DFT results

Q: What does r2SCAN give for beta-molybdic oxide?
A: The stiffness matrix element C44 is 46.6 GPa, the stiffness matrix element C55 is 48.3 GPa, the stiffness matrix element C66 is 25.7 GPa, the stiffness matrix element C15 is -22.4 GPa, the stiffness matrix element C25 is -21.1 GPa and the stiffness matrix element C35 is -17.1 GPa.

Task: estimate the r2SCAN result for CaPd4Sb2 [P42/mnm].
Answer: Fermi-level DOS including spin-orbit effects 0.51 per eV per atom

Q: What does r²SCAN+rVV10 give for Ba2Sr2Sb2O [I4/mmm]?
A: The atomic volume is 32.7 Å^3/atom.

Q: What does r2SCAN give for Co7Pt6 [R-3m]?
A: The volume magnetization μ0M is 1.11 T and the electron spin polarisation at εF is -69 %.

Q: What does r²SCAN+rVV10 give for C8H8N2Se [P21/c]?
A: The EFG tensor eigenvalue Vzz for Se is 54.9 ×10²¹ V/m² and the asymmetry parameter η of the Se EFG tensor is 0.47.

Q: What does r2SCAN give for Bi2IrO6 [P42/mnm]?
A: The highest spin moment in any atom-centred sphere is 0.60 Bohr magnetons and the ΔE (lowest non-altermagnetic order minus lowest altermagnetic order) is -15 meV per magnetic atom.

Task: estimate the r2SCAN result for MnRuIrAl [F-43m].
Answer: Fermi-level DOS including spin-orbit effects 0.49 per eV per atom and cohesive energy including spin-orbit coupling 5.48 eV/atom

Task: estimate the r2SCAN result for SrNi2In3 [Cmcm].
Answer: λ_dip (reflectance) 520 nm and reflectivity at the dip wavelength 47 %

Q: What does r2SCAN give for Mg4In4Sn [I4/mmm]?
A: The CIE L* is 94, the CIE a* is 0.00, the colour coordinate b* is -1 and the chroma in the CIE L*a*b* colour space is 1.

Task: estimate the r2SCAN result for NaBiWMoO8 [I-4].
Answer: mean net atomic charge of Na from Bader analysis 0.90 e, mean net atomic charge of Bi from Bader analysis 2.16 e, mean net atomic charge of W from Bader analysis 2.99 e, mean net atomic charge of Mo from Bader analysis 2.75 e and mean net atomic charge of O from Bader analysis -1.10 e

Task: estimate the r2SCAN result for BaAcMnN4 [P21/m].
Answer: average Bader volume per Ba atom 26.1 Å^3, average Bader volume per Mn atom 7.5 Å^3, average Bader volume per Ac atom 22.0 Å^3 and average Bader volume per N atom 17.1 Å^3

Task: estimate the r2SCAN result for SrAu2Al2 [I4/mmm].
Answer: width of the energy range where the principal components of Re ε differ in sign 0.00 eV and interband ε2 averaged over 800–2500 nm 37

Q: What does r2SCAN give for Mg2Pt5Sn [Pbam]?
A: The Pt 5d contribution to N(EF) in states per eV per Pt atom is 0.10, the Sn 5s contribution to N(EF) in states per eV per Sn atom is 0.022 and the Sn 5p contribution to N(EF) in states per eV per Sn atom is 0.16.

Q: What does r2SCAN give for Pt2InGa [P21/m]?
A: The mean net atomic charge of Pt from Bader analysis is -0.85 e, the mean net atomic charge of In from Bader analysis is 0.88 e and the mean net atomic charge of Ga from Bader analysis is 0.82 e.

Q: What does r2SCAN give for CaAu2Ge [Pnma]?
A: The size of the Ge NMR quadrupolar coupling CQ is 26.5 MHz and the highest nuclear quadrupole resonance frequency of germanium is 4.23 MHz.

Q: What does r2SCAN give for Rh4GeSb3 [Pm]?
A: The n(Rh 4d) per atom summed over filled states is 8.5, the barycentre of the filled part of the Rh 4d band referenced to the Fermi energy is -3.01 eV, the n(Ge 4s) per atom summed over filled states is 1.5, the barycentre of the filled part of the Ge 4s band referenced to the Fermi energy is -9.11 eV, the n(Ge 4p) per atom summed over filled states is 2.6 and the barycentre of the filled part of the Ge 4p band referenced to the Fermi energy is -3.84 eV.